Calculated properties

With WC, we obtain for an atomically thin sheet of VSnS4 (vanadium tin sulfide) a magnetization M of 0.12 μB per atom.
Calculations on Fe2Mn intermetallic (#139) with r²SCAN yield a magnetization M of 2.60 μB per atom.